Compound	Space group	System	Method	Result
tetragonal ZrTi₂Al₂	P4/mbm	-	DFT (LDA)	DOS within ~0.2 eV of E_F 1.057 states/eV per atom
1T-titanium disulfide	P3̄m1	-1% uniaxial strain along [11-20]	r2SCAN+D3(BJ)	DOS within ~0.2 eV of E_F 0.072 states/eV per atom; energy difference ΔE with respect to the unstrained lattice 0.904 meV/atom; uniaxial stress σ (positive in tension) -1.447 GPa